regular O atom (as a self-trapping site) near the interface of amorphous HfO2 on amorphous InGaZn4O7, 2.3 Å from interface 1 in a-InGaZn<sub>4</sub>O<sub>7</sub>, coordinated by 1 Ga, 1 In and 1 Zn
functional: r2SCAN
remark: one site in one model; shallow levels aren't counted
stable charge across the gap of amorphous InGaZn4O7: 0.00 e